DFT results

Compound & Symmetry & System & Method & Remark & Result \\
\hline
Cu3AlS4 & I-42m & - & HISS & - & density of states within about 0.2 eV of the Fermi level 0.564 states/eV per atom \\
ZrRhPdAu & Pmmm & uniaxially strained by -1.6% along [010] & SOGGA & - & density of states within about 0.2 eV of the Fermi level 0.158 states/eV per atom; mean Fermi velocity 4.062 10⁵ m/s; energy relative to the unstrained cell 2.509 meV/atom; uniaxial stress, positive in tension -3.160 GPa \\
Cu2Al & Cmc21 & - & DFT-PBEsol & - & density of states within about 0.2 eV of the Fermi level 0.300 states/eV per atom \\
Se & C2/m & external pressure of 2 GPa & DFT (LDA) & - & density of states within about 0.2 eV of the Fermi level 0.578 states/eV per atom; mean Fermi velocity 6.322 10⁵ m/s \\
Si2MoVN4 & P3m1 & - & LAK & - & density of states within about 0.2 eV of the Fermi level 0.257 states/eV per atom \\
MgCdRh2N2 & P4/mmm & - & HSE12s & - & density of states within about 0.2 eV of the Fermi level 0.374 states/eV per atom; shear modulus (Hill average) 58.82 GPa; Young's modulus (Hill average) 156.2 GPa; elastic constant C11 171.5 GPa; elastic constant C12 73.16 GPa; elastic constant C13 107.5 GPa \\
Ti3NbZn2 & P4/mmm & - & DFT-PBEsol & - & density of states within about 0.2 eV of the Fermi level 1.042 states/eV per atom; shear modulus (Hill average) 38.47 GPa; Young's modulus (Hill average) 104.7 GPa; elastic constant C11 151.1 GPa; elastic constant C12 132.6 GPa; elastic constant C13 105.3 GPa \\
Pt2Zn2Ga & P-3m1 & - & DFT-HSE06 & - & density of states within about 0.2 eV of the Fermi level 0.343 states/eV per atom \\
CuZnSb & Cmcm & - & optB88-vdW & doubtful & density of states within about 0.2 eV of the Fermi level 0.282 states/eV per atom \\
V2RhC & P63/mmc & - & DFT-PBEsol & - & density of states within about 0.2 eV of the Fermi level 0.778 states/eV per atom; shear modulus (Hill average) 116.9 GPa; Young's modulus (Hill average) 305.5 GPa; elastic constant C11 440.8 GPa; elastic constant C12 173.3 GPa; elastic constant C13 163.9 GPa \\
SrPt3Al2 & P6/mmm & - & DFT (LDA) & - & density of states within about 0.2 eV of the Fermi level 0.281 states/eV per atom \\
TaAu & Pmmn & - & MS-PBEl & - & density of states within about 0.2 eV of the Fermi level 0.475 states/eV per atom; mean Fermi velocity 4.325 10⁵ m/s \\